Simulation summary

[ωB97M-V/SMD//B3LYP-D4] INT2 for Zr–O bond cleavage in Zr(OH)F2-OZr(OH)3 (ZrO2 cluster model) by aqueous HF2⁻, 3 further explicit waters, etchant at 1 mol/L, a path on which the metal first binds the new group; at this point: with the bond whole and a new group other than water on the metal: Wiberg index of the scissile Zr–O bond to the leaving group = 0.46, central Zr atomic charge (IAO) = 1.85 e, IAO charge on the leaving O = -0.83 e
[r²SCAN on HSE06 geometries] HfZrO4 [No. 7], Al_Zr–W_Hf pair, polar orthorhombic phase, Hf and Zr in alternate (001) planes, charge -3, spin 1, about C1 symmetry, nucleus: Hf with 7 O at 2.07 to 2.22 Å, 3.31 Å from the atom with the most spin (remark: hardly checked against measurements for such a metal; the isotropic part lacks core polarization): Hf-177 isotropic HFCC = 4.16 MHz, axial part (A∥ − A_iso)/2 of the ¹⁷⁷Hf hyperfine tensor = 0.43 MHz
[a mean-field microkinetic model on rev-vdW-DF2 (worse than guessing on published processes)] thermal ALD of Rh on Rh(211) from RhCp(CO)2, then O3, doses: 10 Pa for 2 s then 100 Pa for 10 s, with 5 s purges (remark: this model missed its lab check; every site acts as a step edge in the model; the precursor already loosens a ligand as it lands; the model has no sink for the precursor's carbon, so any that stays limits growth; crowding rests on a rough rule; saturation is unsure, as dense layers rebuild the surface; the precursor may go on decomposing, so the real window may end far lower; the film may be impure): lower bound of the atomic layer deposition temperature window, scanned over 50–400 °C = 175 °C
[PBE0-D3(BJ)//ωB97X-D3(BJ)] homogeneous gas reaction in which Mo(CH2CHCHCH2)2 oxidatively adds CH4 to afford MoH(CH2CHCHCH2)2(CH3) (remark: the same calculation in ωB97M-V missed its lab check on activation energies): activation enthalpy ΔH‡ at 298 K for the triplet pathway from isolated reactants = 100.3 kJ/mol
[RPBE ΔSCF on r²SCAN+rVV10 geometries] pristine molybdenum (110) substrate, C atom (bonded to H, 2 C and Mg, and to Mo of the surface; one of 2 alike) of intact adsorbed MgCp2, surface coverage 0.89 nm⁻² (remark: its lab check passed, but had no case like this; partly dissociated, with a bond stretched by over 18%): C 1s core-level binding energy (CLBE, Fermi-level reference, aligned to one measured peak) = 284.29 eV
[r²SCAN-D4/SMD//B3LYP-D4] HO2⁻-mediated oxidation of the Si-Si bond of SiH3-SiH3 (cluster model for Si) in water, multistep oxidation in 1 M etchant with 2 extra explicit solvent waters (remark: this method missed its lab check; the change with temperature is unreliable): log10 of the Eyring rate constant per bond (s⁻¹) at 80 °C and 1 M etchant = 7.2
[LAK on r²SCAN geometries] amorphous In-Zn mixed oxide with a molar In-to-Zn ratio of 5:1, O atom (bonded to 2 In and 1 Zn; 1.77 Å from the defect) at interstitial H (charge +1; as a hydroxyl; nearest metals Zn at 2.3 Å, In at 2.4 Å, In at 2.4 Å, In at 2.6 Å and In at 3.7 Å) (remark: such values missed their lab check; a learned potential made the glass): ¹⁷O NMR quadrupolar coupling parameter C_Q = 3.77 MHz
[r²SCAN] amorphous mixed oxide of indium, gallium and zinc in the atomic proportions 2:1:2, Zn atom (bonded to 4 O; 3.78 Å from the defect) at interstitial H (charge -1; as H on metal; nearest metals Zn at 1.6 Å, Ga at 2.9 Å, In at 3.0 Å, Zn at 3.0 Å and In at 3.5 Å) (remark: such values missed their lab check; a learned potential made the glass; usually not the lowest form at this charge): ⁶⁷Zn quadrupolar coupling constant C_Q = -20.4 MHz, asymmetry parameter η of the electric field gradient tensor = 0.29
[HSE] baddeleyite-type HfO2, C_O–Zr_Hf pair, charge -1, spin 1/2, on the O site with 4 Hf at a mean 2.20 Å, about C1 symmetry, nucleus: O with 4 Hf at 2.15 to 2.23 Å, 2.68 Å from the atom with the most spin (remark: this charge is never the stable one): ¹⁷O principal hyperfine coupling constant (smallest in magnitude) = -6.17 MHz, oxygen-17 hyperfine interaction tensor eigenvalue with the middle absolute value = -6.33 MHz, ¹⁷O HFC principal value Aii (greatest in magnitude) = -22.4 MHz, core contribution to the ¹⁷O Fermi contact term = 4.02 MHz
[TASK] substitutional N on the Si site near the Si(001) surface covered with HfO2, 1.8 Å deep in Si, interface 1, top HfO2/Si(001) interface (remark: one site in one model; one charge is only metastable; includes a wider rearrangement of the stack; its rebonding leaves an atom further out short of a bond; the same calculation in HSE06 missed its lab check): thermodynamic charge-state transition energy (-1/-2) from the top of the silicon valence band = 2.83 eV
[TASK] V_Si near the Si4O5N2/Si(001) interface, depth 3.3 Å in Si (interface 2), site coordinated by 4 Si (remark: one site in one model; one charge is only metastable; includes a wider rearrangement of the stack; the carrier is trapped on other atoms nearby; its rebonding leaves an atom further out short of a bond; not converged with the cell's size; the same calculation in HSE06 missed its lab check): thermodynamic charge-state transition energy (+2/+1) from the top of the silicon valence band = -0.46 eV
[TASK] arsenic vacancy near the interface between Al2O3 and In-terminated InAs(001), IF 1, upper cation-terminated (001) InAs face against Al2O3, depth 2.0 Å in InAs, NN: 4 In (remark: one site in one model; shallow levels aren't counted; a nearby site is lower; a lower state of another sort isn't counted; includes a wider rearrangement of the stack; the defect moves or rebonds away from this site): stable defect charge at EF − EV = 0, with EV that of InAs = 3 e, q (EF at InAs CBM) = 1 e
[G0W0@ωB97X-D3(BJ)//ωB97X-D3(BJ)] gaseous SiI4, name: silicon tetraiodide (remark: not checked against measurements): ionization energy of occupied level 6, counted from the highest, degenerate levels grouped = 21.5 eV, ionization energy of occupied level 7, counted from the highest, degenerate levels grouped = 22.8 eV
[DD-PBE0 on HSE06 geometries] 4H-SiC, Pd_Si defect, 4H polytype, charge 0, spin 1, on the hexagonal site of Si, about Cs symmetry, nucleus: Si with 4 C at 1.85 to 1.90 Å, 3.11 Å from the atom with the most spin, mean of 2 alike (remark: the ground state is unsure; the isotropic part lacks core polarization): Si-29 contact hyperfine constant = 7.31 MHz, ²⁹Si dipolar hyperfine coupling T (A∥ = a_iso + 2T) = -0.17 MHz
[r²SCAN+rVV10//rev-vdW-DF2] reaction Ru(EtCp)(dmpd)* → Ru(dmpd)* + (EtCp)* on Ru(10-15) precovered with 1.2 (EtCp) per nm², 1.69 nm² cell, dmpd: 2,4-dimethylpentadienyl (remark: the same calculation in rev-vdW-DF2 missed its lab check on clean surfaces' barriers; the barrier may be far too high, as the path may not begin at the reactant's lowest pose; the saddle is mainly another motion than the bond's breaking): barrier height from the adsorbed reactant to the transition state = 1.19 eV, ETS relative to the gas-phase reactant = -3.07 eV
[GGA-PBEsol] (101)-oriented alpha-cristobalite SiO2 with 4.9 Q3 Si-OH surface sites per nm², band of the bend of OH bonded to Si (mixed with the rock of CH3 bonded to Si; Si-O stretch of OH bonded to Si; 2 modes per cell) at the reacting site after the step O-H* + SiMe3(NMe2) → O-SiMe3* + HNMe2, cell area 1.6 nm² (remark: not checked against measurements; the product may have lower forms; rough, from few k-points): integrated IR absorption intensity per cell, summed over both in-plane polarisations = 100 km/mol